Simulation summary

When the aqueous cleavage of the Si-Ge bond of Si(OSiH3)3-GeH3 (a cluster model of SiGe under its native oxide) by water (+3 explicit H2O, pure H2O, associative) is calculated with r2SCAN-D4/SMD//B3LYP-D4 (remark: this method missed its lab check; the change with temperature is unreliable; ωB97M-V's barriers for Ge and SiGe are far above those from measured etch rates), the log₁₀(k_TST/s⁻¹) per bond (pure H₂O, 80 °C) is -1.7 and the log₁₀(k_TST/s⁻¹) per bond (pure H₂O, 160 °C) is -0.5.

When the reaction in which aqueous peracetic acid oxidizes the germanium–hydrogen bond of the Ge(SiH3)3-H cluster model for SiGe (3 extra explicit waters, c(etchant) = 1 mol/L, oxidation in one step) is calculated with PBE0-D3(BJ)/SMD//B3LYP-D4 (remark: this method missed its lab check; the change with temperature is unreliable; B3LYP-D4 and ωB97M-V disagree, so the saddle may be misplaced; ωB97M-V's barriers for Ge and SiGe are far above those from measured etch rates), the lg(k/s⁻¹) per bond from Eyring theory at 80 °C and c(etchant) = 1 mol/L is -3.0.

We ran PBE0-D3(BJ)/SMD//B3LYP-D4 on the solution-phase oxidation by HO2⁻ of the Si–Si linkage in Si(SiH3)F2–SiH3 (a cluster mimicking silicon, with water as solvent) (microsolvated by 3 additional H2O, c(etchant) = 1 mol/L, oxidation in multiple steps) (remark: this method missed its lab check; the change with temperature is unreliable) and found that its lg(k/s⁻¹) per bond from Eyring theory at 80 °C and c(etchant) = 1 mol/L is 7.4.

When the aqueous cleavage of the Si-Si bond of SiHF-Si on an edge of a ten-atom cage cut from silicon and capped with H, as on a (100) face (a cluster model of silicon) by OH⁻ (3 further explicit waters, etchant at 1 mol/L, associative path) is calculated with LC-ωPBE-D3(BJ)/SMD//B3LYP-D4 (remark: this method missed its lab check; the change with temperature is unreliable; rough, as its top isn't a saddle), the lg(k/s⁻¹) per bond from Eyring theory at 80 °C and c(etchant) = 1 mol/L is 4.8.

When Si–N bond cleavage by aqueous HF2⁻ in the silicon nitride cluster model Si(NH2)2F-NHSiH3 (1 M etchant, 2 more waters treated explicitly, associative channel) is calculated with r2SCAN-D4/SMD//B3LYP-D4 (remark: this method missed its lab check; the change with temperature is unreliable; probably overstates the barrier, as another protonated group would leave first; ωB97M-V's Si-N barriers are far below those from measured etch rates), the lg(k/s⁻¹) per bond from Eyring theory at 80 °C and c(etchant) = 1 mol/L is 4.3.

When the aqueous MoO2(OH)-OMoO2OH + HF + H3O⁺ reaction (Mo–O cleavage, MoO3 cluster model) (reactants plus 3 explicit H2O, preformed etchant complex conc. 1 M, incoming group attaches to the metal first) is calculated with ωB97M-V/C-PCM//B3LYP-D4 (remark: this method missed its lab check; the change with temperature is unreliable; rough, as its top isn't a saddle; B3LYP-D4 and ωB97M-V disagree, so the saddle may be misplaced; the metal has fewer neighbors than in many solids, so may react far more easily than its film; the metal may hold too few waters; ωB97M-V's barriers on metals are below measured ones; forms with a further bridge, which can be much lower, were left out), the log10 of the per-bond transition state theory rate in s⁻¹ at 80 °C with 1 M preformed etchant complex is 2.7.

When the aqueous oxidation of the Si-H bond of Si(SiH3)3-H (a cluster model of silicon) by peracetic acid with HF (one-step oxidation by 1 molar preassociated etchant with 3 added explicit waters) is calculated with PBE0-D3(BJ)/SMD//B3LYP-D4 (remark: this method missed its lab check; the change with temperature is unreliable; B3LYP-D4 and ωB97M-V disagree, so the saddle may be misplaced), the log10 of the per-bond transition state theory rate in s⁻¹ at 80 °C with 1 M preformed etchant complex is -4.4.

We ran LC-ωPBE-D3(BJ)/SMD//B3LYP-D4 on the aqueous cleavage of the Zr-O bond of Zr(OH)3-OSi(OH)3 (a cluster model of a silicate of Zr) by OH⁻ (3 further explicit waters, etchant at 1 mol/L, hydrolysis) (remark: this method missed its lab check; the change with temperature is unreliable; the metal has fewer neighbors than in many solids, so may react far more easily than its film; the metal may hold too few waters; ωB97M-V's barriers on metals are below measured ones; forms with a further bridge, which can be much lower, were left out) and found that its lg(k/s⁻¹) per bond from Eyring theory at 80 °C and c(etchant) = 1 mol/L is 5.7.

When the aqueous cleavage of the Si-O bond of Si(CH3)3-OSi(OH)3 (a cluster model of a silylated oxide or low-k film) by H3PO4 with H3O⁺ (3 more waters included explicitly, 1 mol dm⁻³ etchant with its components already associated, proceeds directly with no adduct) is calculated with LC-ωPBE-D3(BJ)/SMD//B3LYP-D4 (remark: this method missed its lab check; the change with temperature is unreliable), the log10 of the per-bond transition state theory rate in s⁻¹ at 80 °C with 1 M preformed etchant complex is -3.0 and the log10 of the per-bond transition state theory rate in s⁻¹ at 160 °C with 1 M preformed etchant complex is -1.9.

We ran PBE0-D3(BJ)/SMD//B3LYP-D4 on the aqueous cleavage of the Si-O bond of Si(CH3)(OCH3)(CH2OC(O)(C(CH3)(=CH2)))-OCH3 by acid hydrolysis with H3O⁺ (1 M etchant, 3 more waters treated explicitly, associative channel) (remark: this method missed its lab check; the change with temperature is unreliable; probably too high, as the hydronium must stay beside the bond) and found that its lg(k/s⁻¹) per bond from Eyring theory at 80 °C and c(etchant) = 1 mol/L is 1.3 and its lg(k/s⁻¹) per bond from Eyring theory at 160 °C and c(etchant) = 1 mol/L is 1.4.

We ran PBE0-D3(BJ)/SMD//B3LYP-D4 on the aqueous cleavage of the Sn-O bond of Sn(OH)3-OSi(OH)3 (a cluster model of a silicate of Sn) by water (hydrolyzed in pure water, 3 more waters included explicitly) (remark: this method missed its lab check; the change with temperature is unreliable; rough, as its top isn't a saddle; the metal has fewer neighbors than in many solids, so may react far more easily than its film; the metal may hold too few waters; ωB97M-V's barriers on metals are below measured ones; forms with a further bridge, which can be much lower, were left out) and found that its log₁₀(k_TST/s⁻¹) per bond (pure H₂O, 80 °C) is 7.1 and its log₁₀(k_TST/s⁻¹) per bond (pure H₂O, 160 °C) is 8.0.

When aqueous Si–Si bond cleavage in Si(SiH3)2(OH)-SiH3 (a cluster model of silicon) by H2O with the assistance of H3PO4 (3 extra explicit H2O, [etchant] = 1 M, direct route, no adduct) is calculated with LC-ωPBE-D3(BJ)/SMD//B3LYP-D4 (remark: this method missed its lab check; the change with temperature is unreliable), the lg(k/s⁻¹) per bond from Eyring theory at 80 °C and c(etchant) = 1 mol/L is -8.9 and the lg(k/s⁻¹) per bond from Eyring theory at 160 °C and c(etchant) = 1 mol/L is -6.9.